We ran r2SCAN on Ta$_{3}$FeNi (space group Cmme) and found that its magnetic moment is 0.34 Bohr magnetons per atom.